C6H6* → CHCHCHCHCHCH* on Rh(100)
functional: optB88-vdW//rev-vdW-DF2
remark: not checked against measurements
surface reaction energy ΔE, each adsorbate in its own cell: 0.82 eV

interstitial O in amorphous Ga2O3, at a site where it rests at charge 0 as a peroxide ion, with O bonded to Ga at 1.95 Å, Ga at 1.97 Å, and O bonded to Ga at 1.91 Å, Ga at 2.03 Å
functional: HISS
remark: a learned potential made the glass; not checked against measurements, and a related check on crystals missed; a single hole may be bound too weakly; one site in one model; includes a lasting rearrangement of the glass
effective correlation energy U: -0.96 eV

CCH2CH2CCCHCHC adsorbed on Ir(111) precovered with 3.9 N per nm², 1.03 nm² cell
functional: rev-vdW-DF2
shortest adsorbate-to-substrate C–Ir bond distance: 2.00 Å
longest C-C bond length in the adsorbate: 1.56 Å

a-SiO2 surface at a coverage of 4.1 OH/nm², band of the Si-O stretch of OH bonded to Mo and Si (one mode per cell) at the reacting site before the step O-H* + O-MoCl4* → (O)2MoCl3* + HCl (earlier: MoCl5 binds at O-H and loses Cl as HCl), 1.5 nm² cell
functional: r2SCAN+rVV10
remark: one small patch, and a learned potential made the glass
⟨d⟩ of the stretching bonds: 1.666 Å
bond-projected interatomic force constant in Cartesian coordinates: 19.4 eV/Å²